rutile HfO2, -1% [100] uniaxial strain by PBEsol → strain energy 0.564 meV atom⁻¹, uniaxial tensile stress (negative in compression) -1.348 GPa
AlCuPt in No. 156, at 9 GPa by PBEsol → theoretical band gap 0.00 eV
berlinite (AlPO4), (11-20) in-plane biaxial strain of -2.4%, no out-of-plane cell relaxation by r2SCAN → strain energy 5.630 meV atom⁻¹, average in-plane stress (tensile positive) -2.478 GPa
MgZnO2 in R-3m, -1.5% uniaxial strain along [0001] by r2SCAN → static dielectric constant ε_0 15.1
ordered Ta0.5Nb0.5Sb in No. 44 by PBEsol → V/N 20.7 Å³/atom
HgLa4SrSe8 in No. 82 by PET-MAD-S 1.6 (machine-learned potential) → V/N 27.2 Å³/atom
TaHfC2 in No. 166 by WC → DOS near E_F (about ±0.2 eV) 0.241 states/eV per atom
CuPdCoFe in No. 47, (001) in-plane biaxial strain of -1.5% by PBEsol → d_max from Pd to its first coordination shell 2.638 Å, strain along the (001) plane normal 1.570 %
Al3Ti in No. 123 by PBEsol → DOS near E_F (about ±0.2 eV) 0.766 states/eV per atom, average Fermi velocity 4.048 10⁵ m/s
AsSb3Se2Te4 in No. 160 by MACE-MPA-0+D3(BJ) (machine-learned potential) (remark: without LO-TO splitting) → highest optical phonon frequency at Γ 186 1/cm
ordered Ga0.75Al0.25N in No. 8, +3% [001] uniaxial strain by SevenNet-0 (machine-learned potential) → strain energy 7.930 meV atom⁻¹, uniaxial tensile stress (negative in compression) 7.480 GPa
MgCu3S4 in P4mm, at 8 GPa by PBE → relative volume change -15.36 %
rhombohedral TiBaO3, (0001) in-plane biaxial strain of +1% by GW (G0W0@LDA) → theoretical band gap 4.10 eV [measured: unstrained TiBaO3 (P4mm): band gap = 3.05 eV (ceramic, 298 K)]
MgNa2Se2 in No. 72 by PBEsol → V/N 25.0 Å³/atom
Al2Th3 in No. 127, (001) in-plane biaxial strain of -1.5% by PBEsol → V/N 26.1 Å³/atom
MnFe3 in No. 166 by LDA → formation energy 0.06 eV/atom
rocksalt LaAs in No. 225, +0.5% [111] uniaxial strain by PET-OMAD-S (machine-learned potential) (remark: without LO-TO splitting) → highest optical phonon frequency at Γ 112 1/cm
InSc5N6 in No. 12, (100) in-plane biaxial strain of +1% by WC → V/N 11.6 Å³/atom
Cu by PBEsol → C44 91.64 GPa, VRH Poisson's ratio 0.342, v_L (polycrystal) 5.141 km s⁻¹, S-wave velocity of the polycrystalline material 2.519 km s⁻¹, Θ_D (elastic) 373.8 K [measured: C44 = 75 GPa (cubic, single crystal, 298 K), Poisson's ratio = 0.33 (fcc, approximate), longitudinal speed of sound = 5.01 km/s (approximate), transverse speed of sound = 2260 m/s (mean value), Debye temperature = 315 K (fcc, mean value)]
ScGa2BN4 in No. 156 by r2SCAN+rVV10 → effective mass of electrons 0.57 mₑ
Ga3P2As in I-4m2 by HSEsol → theoretical band gap 2.05 eV
Al2Cu3Ru3 in No. 166 by PET-OMat-S (machine-learned potential) → wavenumber of the lowest-lying optical phonon at the Brillouin zone centre (negative if imaginary) 106.6 1/cm
PbAg2O2 in No. 15, (001) in-plane biaxial strain of +3%, no out-of-plane cell relaxation by vdW-DF-cx (remark: doubtful) → reciprocal of the direction-averaged inverse hole effective mass 1.120 mₑ
HfSrO3 in No. 63 by HSE06@PBE → theoretical band gap 5.79 eV [measured: HfSrO3 (cubic perovskite, Pm-3m): band gap = 6.1 eV]
SnSi11 in C222 by GFN1-xTB (tight binding) → theoretical band gap 0.00 eV
MoSeTe, sheet, +2.4% biaxial strain in its plane by GLLB-SC → effective mass of electrons 0.45 mₑ
V2CaO6 in No. 12, at 6 GPa by PBE → V/N 11.9 Å³/atom
Co2Ta in No. 227 by PBE → DOS near E_F (about ±0.2 eV) 1.379 states/eV per atom, DOS spin polarization near E_F -19.24 %, maximum local spin moment 0.320 μB
HfSi2C3 in P63mc by PET-MAD-S 1.6 (machine-learned potential) → formation energy -0.17 eV/atom
CdNaSb in No. 129 by PET-OMAD-S (machine-learned potential) (remark: without LO-TO splitting) → highest optical phonon frequency at Γ 152 1/cm
Ge7Se6Te in No. 12 by MACE-MPA-0 (machine-learned potential) → Voigt–Reuss–Hill shear modulus 32.40 GPa, modulus of elasticity (Hill average) 82.53 GPa, VRH Poisson's ratio 0.274, v_L (polycrystal) 4.286 km s⁻¹, S-wave velocity of the polycrystalline material 2.393 km s⁻¹, Θ_D (elastic) 277.8 K
SnMg2SiSb4 in No. 82 by SevenNet-0 (machine-learned potential) → compression modulus 40 GPa